DFT results

crystal	space group	theory	magnetic moment [μB per atom]
Na5Mn6Sb4As2	Cmm2	r2SCAN	0.00